We ran PBE on a nanosheet of AsSbSTe2 (remark: doubtful) and found that its valence band maximum below the vacuum level is 5.86 eV.
We ran PBE+D3(BJ) on ordered NbSTe0.5Se0.5 (No. 160) and found that its average DOS within approximately ±0.4 eV of the Fermi level is 0.754 states/eV per atom.